DFT results

When bromine atom replacing sulfur in a free-standing 2H-MoS2 monolayer is calculated with r2SCAN+rVV10 (remark: not checked against measurements), the q = 0 formation energy w.r.t. solid Br and α-S is 1.72 eV.
When Mn on Mo's site in free-standing monolayer 2H-MoTe2 is calculated with rev-vdW-DF2 (remark: its spin or shape changed in this method; not checked against measurements), the formation energy when neutral (from α-Mn and bcc Mo) is 1.05 eV.